Simulation summary

Crystal  Space group  Case  Method  Remark  Result  observed
AgInBi  Immm  (100) surface, 4.2 Å film  r²SCAN+SOC  doubtful: it includes the strain energy of another functional's geometry  surface energy σ 0.48 J m⁻²  -
MgLaRhGe2  I-4m2  Ba substituting for La, 1 in 5  DFT (r2SCAN)  -  length of lattice vector a 4.246 Å; c-axis lattice parameter 11.21 Å; average bond length at the dopant site (16 nearest neighbors) 3.417 Å; volumetric strain based on volume per atom 1.976 %  -
Fe2TlSe2  I4/mmm  (100) surface, 3.6 Å film  DFT-PBEsol  -  calculated bandgap 0.00 eV  -
In2GaAlP4  Pc  neutral Al vacancy, 32-atom cell  DFT (LDA)  doubtful: a label or description may not fit the structure that was computed  total magnetic moment per cell 0.000 μ_B; maximum local spin moment 0.000 μ_B  -
Ni2PtCo2  -  thin (001)-oriented layer, ~8 Å thick ({110} of the parent tetragonal lattice)  DFT (r2SCAN)  -  magnetic moment per atom 1.16 μB/atom  -
PtTi2ZrSi4  Pm, #6  Ag-for-Pt substitution, 1-in-4 replacement  DFT-PBEsol  -  substitutional energy 1.46 eV  -
CuAg8  R-3, #148  (0001)-oriented surface, 20.8 Å slab  DFT-PBEsol  -  density of states within about 0.2 eV of the Fermi energy 0.283 states/eV per atom  -
Cu4Ni5  I4/mmm, #139  (001)-oriented surface, 7.0 Å slab  MACE-MPA-0 (machine-learned potential)  -  surface energy σ 2.06 J m⁻²  -
discandium carbide  P-3m1, #164  Nb-for-Sc substitution, 1-in-18 replacement  PET-OMAD-S (machine-learned potential)  -  substitutional energy -0.03 eV  -
BaTiH4  R-3m  -  hybrid DFT (HSE06)  -  density of states within about 0.2 eV of the Fermi energy 0.301 states/eV per atom  -
Ta3RuSe8  Cm  As substituting for Se (site 2 of 4), 1 in 16  OFR2  doubtful: it includes the strain energy of another functional's geometry  substitutional energy 1.60 eV  -
Zn2Au2Ba3As4  P-3m1, #164  -  optPBE-vdW  -  calculated E_gap (HOMO-LUMO) 0.000 eV  -
AlB2-type tantalum diboride  P6/mmm, #191  (10-11)-oriented surface, 16.6 Å slab  DFT-PBEsol  -  density of states within about 0.2 eV of the Fermi energy 0.264 states/eV per atom  -
wolframite indium tantalate  -  -  DFT (r2SCAN)  -  K0 190 GPa  bulk modulus 179 GPa (wolframite)
Ti3ZrSe8  R-3m, #166  -  rVV10  -  ΔHf -1.11 eV/atom  -
MoCs2OF5  -  thin (100)-oriented layer, parent-cubic {110} orientation, thickness of about 10 Å, with replacement of the outermost fluorine by bromine  HSE12  -  magnetic moment per atom 0.11 μB/atom  -